DFT results

Calculations on WTiO4 (Pmmm, #47) with r2SCAN yield a calculated band gap of 0.0 eV.
Calculations on a sheet of MoSSe (-1% biaxial strain in its plane) with HSE06@PBE yield a calculated band gap of 2.3 eV.
Calculations on CdZnO2 (P3m1, #156) with PBE (remark: doubtful: the gap is so narrow that the bands may be crossed or inverted) yield a calculated band gap of 0.0 eV.
With optB88-vdW, we obtain for ZrTi6N7 (C2/m, #12) a calculated band gap of 0.0 eV.
Calculations on hexagonal rhenium diboride (P6_3/mmc, #194) (+2% uniaxial strain along [1-100], other dimensions held) with PBEsol yield a calculated band gap of 0.0 eV.
Calculations on Pb2AsTaO6 (Amm2, #38) (+1% uniaxial strain along [001]) with HSE06@PBE yield a calculated band gap of 1.6 eV.
With r2SCAN, we obtain for Ta2Ga3 (P4/m) a calculated band gap of 0.0 eV.
With PBE, we obtain for a 2D sheet of Zn2SnBr6 a calculated band gap of 2.8 eV.
Measurements on MnO (Fm-3m) find a band gap of 3.7 eV. Calculations on MnO (manganous oxide) (R-3m, #166) with HSE06 yield a calculated band gap of 2.9 eV.
In the lab, unstrained La2O3 (hexagonal, P-3m1) shows a band gap of 5.8 eV. Calculations on hexagonal lanthanum sesquioxide (-2% uniaxial strain along [0001]) with GW (G0W0 from PBEsol) yield a calculated band gap of 5.3 eV.
With LDA, we obtain for SnGeSi6 (Cm) (Cm order with 67% unlike pairs) a calculated band gap of 0.2 eV.
Calculations on InGaAl2P4 (P-42m, #111) (-3.6% uniaxial strain along [001]) with GW (G0W0 from PBE) yield a calculated band gap of 2.0 eV.
With GW (G0W0 from PBE), we obtain for Ga4Se3S (P3m1, #156) a calculated band gap of 1.9 eV.
Calculations on HfSnSi2O8 (Immm, #71) with PBE0@PBE yield a calculated band gap of 5.2 eV.
Calculations on Ta5VN6 (P-6, #174) (-0.5% uniaxial strain along [1-100]) with PBEsol yield a calculated band gap of 0.0 eV.
With HSE06@PBE, we obtain for CdGeSb2Se5 (P3m1, #156) (+1% biaxial strain in the (0001) plane, other dimensions held) (remark: doubtful: the step to a band edge, which was taken from another method's bands, may not hold here) a calculated band gap of 0.6 eV.
Calculations on hexagonal La2O2S (P-3m1) (+0.75% biaxial strain in the (0001) plane) with PBE0 yield a calculated band gap of 4.9 eV.
With PBE0@PBE, we obtain for PbSn2O3 (P4/nmm, #129) (+1.5% uniaxial strain along [001], other dimensions held) a calculated band gap of 1.6 eV.
With PBEsol, we obtain for InAlAs2 (P3m1, #156) (+2.4% uniaxial strain along [0001]) a calculated band gap of 0.2 eV.
Calculations on GaAlAsBi (I2_12_12_1, #24) with HSE06 yield a calculated band gap of 0.5 eV.
Calculations on SrCaTi2O6 (R3m, #160) with PBEsol yield a calculated band gap of 2.2 eV.
Calculations on Li2H2SeO5 (P21) (-1.6% uniaxial strain along [001]) with PBE yield a calculated band gap of 4.1 eV.
With r2SCAN+rVV10, we obtain for Ca4Au2PbBi (R-3m, #166) a calculated band gap of 0.0 eV.
With r2SCAN0, we obtain for Sc2H3P3O9 (P63/m) a calculated band gap of 7.9 eV.
In experiments on InGaP2 (R3m), the band gap is 1.85 eV (CuPt-ordered, 298 K, ordered alloy, smallest gap observed). With PBE, we obtain for CuPt-ordered InGaP2 (R3m) a calculated band gap of 0.5 eV.
When unstrained BaTiO3 (Pm-3m) is measured, the band gap is 3.41 eV (thermal gap from high-temperature equilibrium conductivity (above 600 C), conductivity minimum vs PO2). Calculations on cubic BaTiO3 (Pm-3m) (+1.2% shear strain between [001] and [110]) with mBJ yield a calculated band gap of 2.6 eV.
With PBE0@PBE, we obtain for CsKMgSe2 (P-4m2, #115) a calculated band gap of 3.2 eV.
Calculations on TiTa2NbC4 (Cmmm, #65) (+1.6% biaxial strain in the (001) plane, other dimensions held) with LDA yield a calculated band gap of 0.0 eV.
Calculations on Sn2CO6 (C222) with r2SCAN yield a calculated band gap of 2.4 eV.
Calculations on BaPbTi2O6 (P4/mmm, #123) with LDA yield a calculated band gap of 1.8 eV.
Experimentally, unstrained SnSe2 (P-3m1) has a band gap of 1.05 eV (approximate value). With GW (G0W0 from PBE), we obtain for 1T-SnSe2 (P-3m1) (+1.5% uniaxial strain along [1-100]) a calculated band gap of 0.6 eV.
With HSE06@PBE, we obtain for ZrSn4S8Se2 (P3m1) (+0.5% biaxial strain in the (0001) plane) a calculated band gap of 1.4 eV.